Computed values

Crystal & System & Functional & Remark & Lower limit of the log10 uptake rate ratio (H-terminated SiGe to SiO2) at 150 °C & Lower limit of the log10 uptake rate ratio (H-terminated SiGe to SiO2) at 250 °C & Lower limit of the log10 uptake rate ratio (H-terminated SiGe to SiO2) at 350 °C & Upper bound on the difference in log10 uptake rate at 150 °C (H-terminated SiGe minus SiO2) & Upper bound on the difference in log10 uptake rate at 250 °C (H-terminated SiGe minus SiO2) & Upper bound on the difference in log10 uptake rate at 350 °C (H-terminated SiGe minus SiO2) \\
\hline
Si0.5Ge0.5(100)-(2×1), with one H on each dimer atom versus amorphous SiO2 with 4.1 OH per nm² & initial uptake of HfCl4 with no inhibitor, precursor at 10 Pa & transition-state theory on ωB97M-V//r²SCAN+rVV10 (no better than guessing on published processes) & r2SCAN+rVV10 missed its lab check on sticking probabilities; first steps on ideal surfaces, not a film's selectivity; one patch of a glass that a learned potential made; the limits are for a further step that takes 1 s or no time; the slab has a lower form; this approach missed its lab check on selectivity & -16.0 & -13.6 & -11.9 & -12.5 & -10.9 & -9.8 \\